DFT results

Crystal & Case & Theory & Remark & Result \\
\hline
amorphous In-Ga-Zn oxide (In:Ga:Zn = 10:1:1) & In atom (bonded to 6 O; 3.56 Å from the defect) at an O vacancy holding two H (charge +2; as one H on metal and a hydroxyl; the missing O was bonded to 2 In and 1 Ga; nearest metals Ga at 1.8 Å, In at 2.0 Å, In at 2.3 Å, In at 3.2 Å and In at 3.5 Å) & r2SCAN & such values missed their lab check, which had only other elements; a learned potential made the glass & indium-115 quadrupolar coupling C_Q 159 MHz; EFG asymmetry parameter η 0.85 \\
amorphous In-Ga-Zn oxide (In:Ga:Zn = 3:2:1) & In atom (bonded to 5 O; 2.51 Å from the defect) at interstitial H (charge +1; as a hydroxyl; nearest metals In at 2.3 Å, In at 2.5 Å, In at 2.6 Å, Zn at 2.7 Å and In at 2.8 Å) & HSE06 on r²SCAN geometries & such values missed their lab check, which had only other elements; a learned potential made the glass & indium-115 quadrupolar coupling C_Q -132 MHz \\